First-principles data

KGaPH (space group P3m1, No. 156) was studied in DFT (LDA), where its mean electron effective mass equals 0.14 electron masses.

Within DFT (LDA), Ba4SeTe3 (space group Cmmm, No. 65) (remark: doubtful) is found to have a mean electron effective mass of 0.38 electron masses.